First-principles data

CH3C(CH2)OH adsorbed on Si-terminated MnP-type RhSi(011) (axes b < a < c) by rev-vdW-DF2 -> ΔZPE of adsorption 0 eV, net Bader charge of the adsorbate -0.04 e, work function change upon adsorption at one adsorbate per 1.58 nm² -0.64 eV, highest harmonic vibrational frequency of the adsorbate 3093 cm-1
Ir(C2H4)2Cp adsorbed on Si-terminated IrSi(011) (axes b < a < c) by rev-vdW-DF2 (remark: an adsorbed state has a lower form, perhaps behind a barrier) -> ΔZPE of adsorption 0.04 eV, net Bader charge of the adsorbate 0.31 e, work function change upon adsorption at one adsorbate per 1.57 nm² -1.45 eV, highest harmonic vibrational frequency of the adsorbate 3155 cm-1
HI on Mo(111) by rev-vdW-DF2 -> ΔZPE of adsorption 0.01 eV, net Bader charge of the adsorbate -0.15 e, work function change upon adsorption at one adsorbate per 1.2 nm² -0.27 eV, highest harmonic vibrational frequency of the adsorbate 1471 cm-1
CH3CH(CH3)NCHCH3 adsorbed on Ni/Si-terminated NiSi(111) by rev-vdW-DF2 -> ΔZPE of adsorption 0.07 eV, net Bader charge of the adsorbate -1.37 e, work function change upon adsorption at one adsorbate per 1.16 nm² -0.84 eV, highest harmonic vibrational frequency of the adsorbate 3039 cm-1